Calculated properties

Ba5Al9H (P1) (NM calculation) was studied in DFT-r2SCAN, where its volume per atom equals 26.1 Å^3/atom. Mg2Pd3Ga2Sn2 (P3m1) was studied in DFT (LDA), where its volume per atom equals 18.9 Å^3/atom. Within DFT-r2SCAN, Cs2Pd3Hg4Tl (R-3m) is found to have a volume per atom of 29.6 Å^3/atom. SrSmThAl6 (P6mm) was studied in DFT-r2SCAN, where its volume per atom equals 24.9 Å^3/atom. Within DFT-r2SCAN, PrYMg4 (P4/nmm) is found to have a volume per atom of 26.4 Å^3/atom. Within r²SCAN+rVV10, LaPdSbO6 (P312) is found to have a volume per atom of 13.7 Å^3/atom. LaAl3C3 (R3m) was studied in DFT-r2SCAN, where its volume per atom equals 13.6 Å^3/atom. TbMgNi4 (F-43m) was studied in DFT-r2SCAN, where its volume per atom equals 13.9 Å^3/atom.